Simulation summary

AgPtCa6 [Amm2], under uniaxial strain of +0.75% in the [010] direction | r2SCAN meta-GGA | N(E) within ~0.2 eV of EF 0.708 states/eV per atom | energy relative to the unstrained structure 0.102 meV/atom | uniaxial stress σ (positive in tension) 0.205 GPa
cubic disodium sulfide | DFT (PBEsol) | calculated band gap 2.4 eV